DFT results

| Formula | Symmetry | Theory | Calculated electronic band gap [eV] |
|---|---|---|---|
| orthorhombic CuNi | Pmma, No. 51 | DFT-HSE06 | 0.00 |